Calculated properties

1. freestanding rutile-type TiO₂ (P42/mnm) nanosheet with (110) faces and a thickness of 6 cation layers, 2×1 cell, bare, 1 Ta on Ti sites and 1 N on O sites per 38 Å² cell, dopants in the outermost cation layer: one-shot HSE06 on r2SCAN+rVV10 orbitals and geometries (remark: not checked against measurements) solution energy (taking up monoclinic TaON and giving off rutile TiO2) 0.263 eV per Ta
2. freestanding (1̄11)-oriented monoclinic ZrO₂ (P21/c) thin film with a thickness of 6 cation layers, bare, outermost cation layer doped with 1 Ta on Zr and 1 N on O sites per 44 Å² cell: one-shot HSE06 on r2SCAN+rVV10 orbitals and geometries (remark: not checked against measurements) energy of solution with monoclinic TaON as reactant and monoclinic ZrO₂ as product 0.085 eV per Ta
3. substrate-free Hf₀.₅Zr₀.₅O₂ film 6 cation layers thick, cut parallel to the (101) plane of the tetragonal P42/nmc crystal, indexed on a 3.6 × 3.6 × 5.2 Å cell, Hf and Zr in alternate planes, bare, doped with 1 Ta for Hf and 1 N for O per 45 Å² cell, dopants in the middle layers: LDA on r2SCAN+rVV10 geometries (remark: not checked against measurements; the doped film is only metastable) energy of solution with monoclinic TaON as reactant and monoclinic HfO₂ as product 0.658 eV per Ta, absolute change on doping in the vacuum-level difference between the two faces 0.00 eV